crystal	space group	system	theory	computed energy gap [eV]
In₂Ga₄NP₄As	#1	+1% biaxial strain in the (100) plane	HSE06	0.95
LiAgO₂	#15	-	evGW0@r²SCAN	2.95
InGaAl2Sb4	Cm	-	r2SCAN	0.72
Sc₂SSe₂	#71	at 3 GPa	HSE06	1.07
Pb₃Sn₃S₂Se₄	#164	+2.25% uniaxial strain along [1-100], other dimensions held	HISS+SOC	0.00
AgPbSeF	#129	-1% biaxial strain in the (001) plane	N12	1.28
BAl₄AsSb₄	#160	-	HSE06	0.00
Ba₂YAlO₅	#74	on the lattice of Ba2InAlO5	PBEsol	3.00
YRuGa₅	#123	-	r2SCAN	0.00
RbClF	#139	-	PBEsol	2.98
NbSi	Cmcm	-	r²SCAN+SOC	0.00
RbCsMgBrCl₃	#107	+3% biaxial strain in the (001) plane, other dimensions held	DD-r²SCANH	7.71